formula  space group  functional  remark  mixing enthalpy with respect to P63mc InSb and P63mc InP [meV per atom]
ordered InSb₀.₇₅P₀.₂₅  Cm, monoclinic  AM05  doubtful: it includes the strain energy of another functional's geometry  37.98